| formula | case | theory | remark | result |
|---|---|---|---|---|
| interstitial N2 molecule in a-GaZnO with Ga:Zn = 2:1 | relative to N2 in the gas phase, for EF at the conduction band minimum | HSE06 hybrid DFT | a learned potential made the glass; not checked against measurements; without dispersion | s.d. of the q = 0 defect formation energy (DFE) among sites next to voids 0.37 eV |
| one added water molecule (whole or as two hydroxyls) in amorphous In-Zn oxide (In:Zn = 2:1) | Fermi level at the conduction band minimum, against water vapour | HSE06 hybrid DFT | a learned potential made the glass; not checked against measurements, and a related check on crystals missed; without dispersion | σ(E_f) over sites next to voids, two-hydroxyl form, q = 0 0.53 eV; standard deviation over sites beside voids of the formation energy, charge 0, intact molecule 0.31 eV |